Computed values

Formula; Space group; Case; Method; Remark; N(E) within ~0.4 eV of EF [states/eV per atom]
HgInCl; I4/mmm; Zn substituting for Hg, 10% Zn; r2SCAN+rVV10; doubtful: the k-mesh, or the interpolation on it, may be too coarse; 0.096
HfTa4Nb2C7; C2/m, #12; neutral V(C) (next to 2 Nb and 4 Ta), 28-atom cell; PBEsol; -; 0.333
CaScSe2; P4/mmm, #123; -; SCAN+rVV10; -; 0.441
delafossite PdCoO2; R-3m, #166; Sn(Co), 1 in 7; OFR2; -; 0.341
V6CrGe; Pm-3, #200; neutral Ge(Cr), 32-atom cell; HSE06; -; 0.663
Ba2CuSi3; Fmmm, #69; -; PBEsol; -; 0.408
CaMgNiGe2; I-4m2, #119; neutral Mg(Ni), 25-atom cell; HSE06; -; 0.228
WTi2Si2C5; R3m, #160; N(C) (site 5 of 5), 20% N; LDA; -; 0.257